First-principles data

crystal, case, method, quadrupole coupling eQVzz/h of ⁶⁹Ga [MHz], net spin on the atom (in its Voronoi cell) [electrons]
hexagonal gallium(III) nitride, "Co_i center, charge +2, spin 3/2, about C3v symmetry, nucleus: Ga with 4 N at 1.94 to 1.98 Å, 3.82 Å from the atom with the most spin, mean of 3 alike", DD-PBE0 on HSE06 geometries, 8.98, 0.002